Computed values

We ran r2SCAN on HSE06 geometries on the O(C)-S(C) associate in C (space group Fd-3m, #227) (charge +1, spin 1/2, about Cs symmetry, nucleus: C with 4 C at 1.48 to 1.55 Å, 1.48 Å from the atom with the most spin, mean of 2 alike) (remark: in a test radical the isotropic part was over 25% off the all-electron value) and found that its A_iso(¹³C) is -28.9 MHz and its axial component b of the carbon-13 hyperfine tensor (A∥ = a + 2b) is 1.28 MHz. We ran HSE06 on Al on Si's site next to Al on Si's site in 4H-SiC (space group P63mc) (4H polytype, charge -1, spin 1/2, on the hexagonal site of Si and the hexagonal site of Si, about Cs symmetry, nucleus: C with 4 Si at 1.87 to 1.89 Å, 2.99 Å from the atom with the most spin, mean of 2 alike) and found that its A_iso(¹³C) is 1.59 MHz, its axial component b of the carbon-13 hyperfine tensor (A∥ = a + 2b) is 2.51 MHz, its local spin population from Voronoi analysis is 0.021 electrons, its s-projected spin magnetization within the atom's PAW sphere is 0.001 electrons and its PAW-sphere p spin population of the atom is 0.013 electrons.